Simulation summary

WTa3N4 (space group #187), gap: HSE06
functional: an index that was given by hand
remark: with an index that was given by hand
mask's best-focus shift between two pitches: 5.5 nm
thickness giving an optical density (OD) of 3 at a wavelength of 193 nm: 56 nm
photomask dense-line image contrast: 97.4 %
thin-film refractive index (n) at λ = 193 nm: 2.10
film k at 193 nm: 1.87

Ti2Ge (space group P-62m), spin-orbit: if heavy
functional: r2SCAN
r2SCAN electron-phonon resistivity at room temperature in the lowest-resistivity direction, including any SOC correction: 16.21 micro-ohm cm
resistivity along the most resistive direction divided by that along the least resistive (r²SCAN, any spin-orbit correction included): 5.67
r2SCAN Ziman electron-phonon resistivity at 77 K, SOC-corrected where applicable: 3.72 micro-ohm cm
phonon-limited TCR at room temperature (r2SCAN, including any SOC correction): 0.391 % per K
Drude relaxation time at room temperature (r2SCAN, with any spin-orbit correction): 19.3 fs
Drude plasma frequency from r2SCAN, SOC-corrected where applicable: 2.66 eV